Calculated properties

[derived from displacements and Berry phases for the dielectric response (r2SCAN+U)] cryolite-type Na₃TiF₆: ω_min of the polar optical modes = 51 cm^-1
[derived from displacements and Berry phases for the dielectric response (r2SCAN)] rhombohedral Cd₂MnSnO₆ (space group R3): ω_min of the polar optical modes = 158 cm^-1